Computed values

With PET-OMAD-S+D3(BJ) (machine-learned potential), we obtain for triclinic Ti2PdS6 (P-1) a volume of 16.8 Å³ per atom.
With LDA, we obtain for a (100) slab of tetragonal Mg2ZnN2 (I4/mmm) (4.7 Å thick layer) a work function of 4.08 eV.
With BEEF-vdW, we obtain for As substituting for O (2-fold site) in ZnMoO4 (P2/c) (1 in 16) a net spin moment of the cell of 1 μB and a largest spin moment on one atom of 0.742 μB.
Calculations on a (110) slab of orthorhombic RbUAuSe3 (Cmcm) (4.0 Å thick layer) with PBEsol yield an electron affinity of 3.46 eV.
With HISS, we obtain for orthorhombic CrNiMo2B2 (Pnc2) a calculated band gap of 0.00 eV.
With evGW0@PBEsol, we obtain for Ga3Al2P4Sb (C2) a calculated band gap of 1.40 eV.
Calculations on cubic YScAgIn (F-43m) with HSE06 yield a density of states within about 0.4 eV of the Fermi level of 0.528 states/eV per atom.
Calculations on In-site vanadium in β-W-type Nb3In (substituted fraction x = 1/8) with r2SCAN yield a lattice constant a of 5.288 Å, a mean distance from the doped site to its 12 nearest neighbours of 2.884 Å and a change in volume per atom of -1.036 %.
With r2SCAN, we obtain for a Pd_{Co} center in tetragonal MnCo2CSn (P4/mmm) (substituted fraction x = 1/12) (remark: doubtful) a substitution energy of 0.31 eV.
Calculations on a Li_{Ag} center in orthorhombic PtAg2Cu3 (Pmmm) (substituted fraction x = 1/12) with r2SCAN yield a substitution energy of -0.88 eV.
Calculations on orthorhombic Sn4Cd2Te5S (Cmmm) with PET-OMat-S (machine-learned potential) yield a formation energy of -0.30 eV per atom.
With SCAN+rVV10, we obtain for a (11-20) slab of trigonal InB2P2As (P3m1) (5.2 Å thick layer) (remark: doubtful: it includes the strain energy of another functional's geometry) a surface energy of 0.73 J/m².
With PBEsol, we obtain for a Nb_{Ta} center in tetragonal Ta4AlSi (P4/mcc) (substituted fraction x = 1/16) a density of states within about 0.4 eV of the Fermi level of 0.601 states/eV per atom.
With HSE06, we obtain for Ga substituting for Si (site 2 of 4) in Ge2Si (Cm) (6.25% Ga) a calculated widest gap near the Fermi level of 0.671 eV and a calculated gap between filled and empty levels of 0.000 eV.
With HISS, we obtain for a (001) slab of cubic Al12Si (Im-3) (11.4 Å thick layer) a calculated band gap of 0.00 eV.
With LDA, we obtain for a (110) slab of cubic Mn2FeAs (F-43m) (10.0 Å thick layer) (remark: doubtful) a work function of 4.80 eV.